Computed values

Crystal  Symmetry  Case  Method  Lowest optical-branch frequency at the BZ center (negative for an imaginary mode) [cm^-1]
tetragonal Au3Ni5  I-4m2  -  MACE-MPA-0 (machine-learned potential)  76.41
orthorhombic titanium orthosilicate  Pmmm  under biaxial strain of -1% in the (001) plane  PBEsol  -72.85